Calculated properties

Nb2V3Fe (space group R-3m, rhombohedral), (0001) biaxial strain, ε = -3% by MS1 → DOS near E_F (about ±0.2 eV) 0.906 states/eV per atom, energy relative to the unstrained structure 21.16 meV atom⁻¹, ⟨σ_∥⟩ (tension positive) -8.107 GPa